First-principles data

Formula, Space group, System, Theory, Seebeck coefficient at 300 K (doping 1e+18 per cm³) [μV/K], Seebeck coefficient at 300 K (doping 1e+19 per cm³) [μV/K], Seebeck coefficient at 300 K (doping 1e+20 per cm³) [μV/K], Seebeck coefficient at 300 K (doping 1e+21 per cm³) [μV/K]
GaNbO₄ (gallium orthoniobate), "I4̄, #82", electron transport, r²SCAN with spin–orbit coupling, -620, -423, -234, -100